Computed values

With r2SCAN, we obtain for orthorhombic RbKAuBr₄ in Pmmm, No. 47 an average nearest-neighbor distance around Rb (CN = 8) of 3.519 Å.

Calculations on monoclinic Cs₂KRbTe₆ in Cm, No. 8 with HSE06 yield an average nearest-neighbor distance around Rb (CN = 8) of 3.856 Å and an average nearest-neighbor distance around K (CN = 8) of 3.840 Å.